Crystal & Case & Method & Remark & Result \\
\hline
H-terminated Ge(001)-(2×1) & reaction GeH4(g) + H* → GeH3* + H2(g) (exchange with a surface group; the molecule's Ge atom gives one of its own H atoms to the leaving group, and takes the surface's) at a surface Sn atom next to Ge, 2.56 nm² supercell & RPBE//r²SCAN+rVV10 & not checked against measurements & transition-state energy relative to the adsorbed state 1.99 eV; energy of the transition state above the separated reactants 2.17 eV; energetic span of the reaction path, desorption included (largest rise from any state to a later one) 2.17 eV \\
bare Ti-terminated TiN(111) & etch step CF4(g) → CF3 (on 3 Ti) + F (on 3 Ti) (CF4 breaking its C-F bond), 0.93 nm² supercell & r²SCAN+rVV10 & not checked against measurements; r2SCAN+rVV10's magnetism here may be an artefact & ΔE‡ relative to the adsorbed state 0.68 eV; ΔE$_{TS}$ (relative to the separated reactants) 0.52 eV; energy barrier for the back reaction 4.37 eV; overall barrier (largest rise from any state to a later one) 0.68 eV \\
Ge(110)-H surface & reaction Si2Cl6(g) + H* → SiCl3* + SiHCl3(g) (exchange with a surface group; the two bonds swap partners) at a surface Ge atom, 1.36 nm² supercell & r²SCAN+rVV10 & not checked against measurements & transition-state energy relative to the adsorbed state 2.42 eV; energy of the transition state above the separated reactants 2.06 eV; E$_{a}$,rev (from adsorbed products) 2.77 eV; energetic span of the reaction path, desorption included (largest rise from any state to a later one) 2.42 eV \\
GaAs(001)-c(4×4)α, otherwise clean & reaction CH3* + H* → CH4(g) (recombinative desorption) at the two atoms of one dimer (Ga-CH3 and As-H), middle dimer of the dimer group, 1.28 nm² slab cell & r²SCAN+rVV10 & this method missed its lab check on barriers; the surface rearranged as it relaxed & activation barrier 1.49 eV; E$_{a}$,rev (from adsorbed products) 1.88 eV \\
bare GaP(110) & etch step PF3(g) → F (on 1 Ga) + PF2 (on 1 P) (PF3 breaking its P-F bond), 1.25 nm² cell & r²SCAN+rVV10 & not checked against measurements & ΔE‡ relative to the adsorbed state 0.59 eV; ΔE$_{TS}$ (relative to the separated reactants) 0.02 eV; energy barrier for the back reaction 0.40 eV; overall barrier (largest rise from any state to a later one) 0.59 eV \\
β-Si$_{3}$N$_{4}$(0001) with mixed NH$_{2}$ (6.0 per nm²) and NH (6.0 per nm²) termination & reaction N-H* + Fe(iPr-amd)2 → N-Fe(iPr-amd)* + HiPr-amd (first ligand exchange; iPr-amd = N,N'-diisopropylacetamidinato), 1.50 nm² supercell & RPBE//r²SCAN+rVV10 & r2SCAN+rVV10 missed its lab check on barriers & transition-state energy relative to the adsorbed state 2.09 eV; energy of the transition state above the separated reactants 2.65 eV; reverse reaction barrier, largest minimum-to-saddle-point rise 0.35 eV; energetic span of the reaction path, desorption included (largest rise from any state to a later one) 2.65 eV \\
amorphous As2Se3 & reaction As-Se + NH3 → As-NH2 + H-Se of one molecule with one As-Se bond, mean over 3 typical bonds & PBE0-D3(BJ) on r²SCAN+rVV10 geometries & barely checked against measurements; a learned potential made the glass; probably about 0.2 eV too low, to judge by coupled cluster on molecules; at some sites the attacked bond doesn't fully break; a higher saddle may lie on the way; at some sites a higher saddle may lie on the way; at some sites it includes the molecule's move from another atom, where it may react more easily & activation energy relative to the molecule's lowest-energy state next to the bond 1.49 eV \\
α-cristobalite SiO$_{2}$(101) with a single-silanol surface concentration of 4.9 × 10¹⁴ cm⁻² & reaction O-SiMe(NMe2)2* + NH3 → O-SiMe(NH2)(NMe2)* + HNMe2 (co-reactant's ligand exchange; following O-H* + SiMe(NMe2)3 → O-SiMe(NMe2)2* + HNMe2; the grafted Si is bonded to one O of the surface), cell area 1.63 nm² & HSE06-D3(BJ)//r²SCAN+rVV10 & r2SCAN+rVV10 missed its lab check on barriers; a higher saddle may lie on the way; a lower path may exist & transition-state energy above the adsorbed reactants 1.78 eV; ΔE$_{TS}$ (vs. separated reactants) 1.11 eV; activation barrier for the reverse reaction, starting from the adsorbed products 1.50 eV \\
hydroxylated hexagonal La$_{2}$O$_{3}$(0001) at a coverage of 10.0 OH per nm² & reaction O-H* + Ta(NMe2)5 → O-Ta(NMe2)4* + HNMe2 (first ligand exchange), 1.20 nm² supercell & HSE06-D3(BJ)//r²SCAN+rVV10 & r2SCAN+rVV10 missed its lab check on barriers & transition-state energy relative to the adsorbed state 0.25 eV; energy of the transition state above the separated reactants -1.30 eV; E$_{a}$,rev (from adsorbed products) 0.96 eV; energetic span of the reaction path, desorption included (largest rise from any state to a later one) 0.25 eV \\
amorphous Nb2O5 & reaction Nb-O + CH3OH → Nb-OCH3 + H-O of one molecule with one Nb-O bond, at one 2.05 Å bond picked as typical, with the attacked Nb bonded to 7 O, and the leaving O to 2 Nb at an angle of 110° to the bond & PBE0-D3(BJ) on r²SCAN+rVV10 geometries & barely checked against measurements; a learned potential made the glass; other bonds change too; probably about 0.2 eV too low, to judge by coupled cluster on molecules; the search is unsure in glasses with a metal; includes the molecule's move from another atom, where it may react more easily; the attacked bond doesn't fully break & activation energy relative to the molecule's lowest-energy state next to the bond 1.37 eV \\
α-AlF3(01-12) with one added AlF3 unit & ligand transfer F* + TiCl4 → Cl* + TiFCl3, which hands Cl to the added Al atom (originally bonded to 5 F; already with 1 Cl in place of as many F), 1.92 nm² cell & r²SCAN+rVV10 & this method missed its lab check on barriers; a higher saddle may lie on the way; a lower path may exist; the barrier may be largely the molecule's release from another site & ΔE‡ relative to the adsorbed state 1.88 eV; ΔE$_{TS}$ (relative to the separated reactants) 0.22 eV; reverse activation barrier relative to the adsorbed products 1.74 eV; effective barrier including desorption, defined as the largest rise from any state to a later state 2.01 eV \\
clean 2×1 surface of pseudomorphic Si$_{0.5}$Ge$_{0.5}$(001) with the Si in-plane lattice parameter (in-plane strain −2.0%) & reaction PH3(g) → PH2* + H* (dissociative adsorption; PH2 goes to the Si atom and H to the Ge atom) at the two atoms of one dimer (bare Si and bare Ge), 2.36 nm² supercell & r²SCAN+rVV10 & this method missed its lab check on barriers; one random arrangement of the alloy & transition-state energy relative to the adsorbed state 0.86 eV; energy of the transition state above the separated reactants -0.41 eV; activation energy for the back reaction 1.44 eV \\
otherwise clean (110)-oriented GaAs surface & reaction H* + H* → H2(g) (recombinative desorption) at two bonded surface atoms (Ga-H and Bi-H), 1.35 nm² supercell & rev-vdW-DF2//r²SCAN+rVV10 & r2SCAN+rVV10 missed its lab check on barriers & activation barrier 0.62 eV; E$_{a}$,rev (from adsorbed products) 1.26 eV \\
Ti(0001) with 0.8 I/nm² on the terrace & etch step *Ti + *I → TiI(g) (the Ti is an adatom, and takes I from the terrace), 1.19 nm² supercell & rev-vdW-DF2//r²SCAN+rVV10 & not checked against measurements; its electronic state is in doubt; r2SCAN+rVV10's magnetism here may be an artefact & activation barrier 0.02 eV; reverse activation barrier relative to the adsorbed products 0.12 eV \\
GeSe$_{2}$ with an amorphous structure & reaction Se-Se + HCl → Se-Cl + H-Se of one molecule with one Se-Se bond, for the bond with the lowest-energy transition state found & r²SCAN+rVV10 & barely checked against measurements; a learned potential made the glass; probably about 0.2 eV too low, to judge by coupled cluster on molecules; the attacked bond doesn't fully break & activation energy relative to the molecule's lowest-energy state next to the bond 1.40 eV \\
beta-ZrF$_{4}$ (-111) & ligand transfer F* + Ga(NMe2)3 → NMe2* + GaF(NMe2)2, which hands NMe2 to a top Zr atom (originally bonded to 6 F), 1.80 nm² supercell & rev-vdW-DF2//r²SCAN+rVV10 & r2SCAN+rVV10 missed its lab check on barriers; a higher saddle may lie on the way; a lower path may exist & ΔE‡ relative to the adsorbed state 0.83 eV; ΔE$_{TS}$ (relative to the separated reactants) -0.42 eV; reverse activation barrier relative to the adsorbed products 0.25 eV \\
Cl-terminated (-111) surface of monoclinic HfO$_{2}$ with 9.2 Cl atoms per nm² & ligand transfer Cl* + HBr → Br* + HCl, which hands Br to a top Hf atom (originally bonded to 4 O and 3 Cl), 1.31 nm² supercell & rev-vdW-DF2//r²SCAN+rVV10 & r2SCAN+rVV10 missed its lab check on barriers; a lower path may exist; includes the strain of a crowded layer & ΔE‡ relative to the adsorbed state 1.42 eV; ΔE$_{TS}$ (relative to the separated reactants) 1.22 eV; effective barrier including desorption, defined as the largest rise from any state to a later state 1.42 eV \\
bare amorphous Al2O3 & etch step *AlBr + HBr(g) → *AlBr-Br + H (on 1 Br) (HBr splitting its H-Br bond; once the site has reacted with 1 HBr), at a site with one Al that starts bonded to O at 1.71, O at 1.79, O at 1.82 and Br at 2.27 Å, 1.11 nm² cell & rev-vdW-DF2//r²SCAN+rVV10 & not checked against measurements; a lower path may exist; one patch of a glass that a learned potential made & intrinsic activation barrier (referenced to the adsorbed reactants) 0.89 eV; ΔE$_{TS}$ vs. isolated reactants 0.26 eV \\
otherwise clean (110)-oriented GaAs surface & reaction H* + H* → H2(g) (recombinative desorption) at two bonded surface atoms (Ga-H and Sb-H), 1.35 nm² supercell & r²SCAN+rVV10 & this method missed its lab check on barriers & activation barrier 1.06 eV; E$_{a}$,rev (from adsorbed products) 1.24 eV \\
AlN(0001)-(2×2):H with N adatoms & reaction H(g) + H* → H2(g) (abstraction by a radical) at a surface N adatom, 1.00 nm² supercell & rev-vdW-DF2//r²SCAN+rVV10 & r2SCAN+rVV10 missed its lab check on barriers & transition-state energy relative to the adsorbed state 0.35 eV; energy of the transition state above the separated reactants 0.30 eV; E$_{a}$,rev (from adsorbed products) 0.04 eV; energetic span of the reaction path, desorption included (largest rise from any state to a later one) 0.37 eV \\
otherwise H-capped (11-20) surface of the 4H polytype of SiC & reaction GeH4(g) → GeH3* + H* (dissociative adsorption; GeH3 goes to the C atom and H to the Si atom) at two bonded surface atoms (bare Si and bare C), cell area 1.07 nm² & HSE06-D3(BJ)//r²SCAN+rVV10 with a ωB97M-V cluster correction & r2SCAN+rVV10 missed its lab check on barriers & transition-state energy above the adsorbed reactants 0.28 eV; ΔE$_{TS}$ (vs. separated reactants) -0.16 eV; backward energy barrier 2.56 eV; overall energy barrier (largest rise from any state to a subsequent one) 0.28 eV \\
(110) ZnF$_{2}$ & ligand transfer F* + GaCl3 → Cl* + GaFCl2, which hands Cl to a top Zn atom (originally bonded to 5 F), 1.65 nm² supercell & RPBE//r²SCAN+rVV10 & r2SCAN+rVV10 missed its lab check on barriers; no saddle was found & ΔE‡ relative to the adsorbed state 0.55 eV \\
clean anatase TiO$_{2}$(101) surface & reaction ZnEt* → Zn* + Et* (further dissociation; following ZnEt2 → ZnEt* + Et*; the grafted Zn is bonded to two O of the surface), 1.16 nm² supercell & rev-vdW-DF2//r²SCAN+rVV10 & not checked against measurements; a lower path may exist & activation barrier 1.49 eV; activation energy for the back reaction 0.02 eV \\
surface-fluorinated β-Ga$_{2}$O$_{3}$(010), 11.6 F nm⁻² & ligand transfer F* + Zn(CH3)2 → CH3* + ZnF(CH3), which hands CH3 to a top Ga atom (originally bonded to 3 F and 2 O), 1.37 nm² supercell & r²SCAN+rVV10 & this method missed its lab check on barriers; no saddle was found; the surface is metastable, as it has a lower form & activation energy from the initial state 0.00 eV \\
clean 2×1 surface of pseudomorphic Si$_{0.5}$Ge$_{0.5}$(001) with the Si in-plane lattice parameter (in-plane strain −2.0%) & reaction Sn (adatom) + Si (top layer) → Sn (top layer) + Si (adatom) (an adatom's exchange into the top layer), 2.36 nm² supercell & r²SCAN+rVV10 & not checked against measurements; a structure isn't fully relaxed; one random arrangement of the alloy & activation barrier 1.63 eV; activation energy for the back reaction 1.01 eV \\
Ta(110) at zero adsorbate coverage & etch step CH3F(g) → CH3 (on 3 Ta) + F (on 3 Ta) (CH3F breaking its C-F bond), 1.23 nm² supercell & r²SCAN+rVV10 & not checked against measurements & ΔE‡ relative to the adsorbed state 0.44 eV; ΔE$_{TS}$ (relative to the separated reactants) -0.03 eV; energy barrier for the back reaction 3.87 eV; overall barrier (largest rise from any state to a later one) 0.44 eV \\
otherwise clean (110)-oriented GaAs surface & reaction H* + H* → H2(g) (recombinative desorption) at two bonded surface atoms (In-H and As-H), 1.35 nm² supercell & ωB97M-V//r²SCAN+rVV10 & r2SCAN+rVV10 missed its lab check on barriers; a higher saddle may lie on the way & activation barrier 1.74 eV; E$_{a}$,rev (from adsorbed products) 1.77 eV \\
H-Si(110) surface with each top Si atom singly terminated & etch step (*Si)SiCl3 → *SiCl + SiCl2(g) (SiCl2 leaving; once the site has reacted with 2 HCl), cell area 1.25 nm² & HSE06-D3(BJ)//r²SCAN+rVV10 with a ωB97M-V cluster correction & r2SCAN+rVV10 missed its lab check on barriers; a higher saddle may lie on the way; a lower path may exist; other bonds change too & energy barrier 0.62 eV \\
bare InN(10-10) surface & reaction N2H4(g) → NH2* + NH2* (dissociative adsorption; NH2 goes to the N atom and NH2 to the In atom) at two top atoms that face each other across a trough (bare In and bare N), 1.61 nm² supercell & r²SCAN+rVV10 & this method missed its lab check on barriers; a barrierless path may exist & transition-state energy relative to the adsorbed state 2.00 eV; energy of the transition state above the separated reactants 0.08 eV; activation energy for the back reaction 2.08 eV \\
hydroxylated rutile SnO$_{2}$(110) with 4.7 terminal OH and 4.7 bridging OH per nm² & reaction O-H* + Sn(iPr)(NMe2)3 → O-Sn(iPr)(NMe2)2* + HNMe2 (first ligand exchange), 1.29 nm² supercell & rev-vdW-DF2//r²SCAN+rVV10 & r2SCAN+rVV10 missed its lab check on barriers; a barrierless path may exist; a lower path may exist; sensitive to the slab's thickness & transition-state energy relative to the adsorbed state 0.04 eV; energy of the transition state above the separated reactants -1.02 eV \\
Y$_{2}$Si$_{2}$O$_{7}$ with an amorphous structure & reaction Si-O + NH3 → Si-NH2 + H-O of one molecule with one Si-O bond, one bond selected for low product energy, r = 1.65 Å, CN(attacked Si) = 4 O, CN(leaving O) = 1 Si + 2 Y, angles to the bond at the leaving atom 92° and 122° & r²SCAN+rVV10 & barely checked against measurements; a learned potential made the glass; other bonds change too; probably about 0.2 eV too low, to judge by coupled cluster on molecules; the search is unsure in glasses with a metal; includes the molecule's move from another atom, where it may react more easily & activation energy relative to the molecule's lowest-energy state next to the bond 0.84 eV \\
(01-12) InF$_{3}$ & ligand transfer F* + BCl3 → Cl* + BFCl2, which hands Cl to a top In atom (originally bonded to 6 F; already with 2 Cl in place of as many F), 1.17 nm² supercell & RPBE//r²SCAN+rVV10 & r2SCAN+rVV10 missed its lab check on barriers; the saddle may be that of another motion & ΔE‡ relative to the adsorbed state 0.90 eV; ΔE$_{TS}$ (relative to the separated reactants) 0.51 eV; reverse barrier (from the adsorbed state) 0.80 eV \\